{"formula": "MoNbS4", "sg": "Cmmm, No. 65", "xc": "DFT (PBE)", "density of states within about 0.2 eV of the Fermi level [states/eV per atom]": 0.706}